Simulation summary

An N vacancy (charge +1; 4.0 Å into the amorphous Si3N4 from the interface at the N face (000-1) of GaN; nearest its centre are Si at 1.3 Å, N at 2.1 Å and Si at 2.1 Å) in a stack of Si3N4/GaN (polar faces) was studied in PBEsol on HSE06 geometries (remark: atoms' shifts narrowly missed their lab check; one small model of the interface), where its initial-state shift in the 1s binding energy of one nitrogen atom caused by the defect centered 3.2 Å away equals 0.62 eV, its initial-state shift in the 2p binding energy of one silicon atom caused by the defect centered 3.2 Å away equals 0.29 eV, its initial-state shift in the 2p binding energy of one silicon atom caused by the defect centered 3.3 Å away equals 0.31 eV and its initial-state shift in the 2p binding energy of one silicon atom caused by the defect centered 3.4 Å away equals 1.05 eV.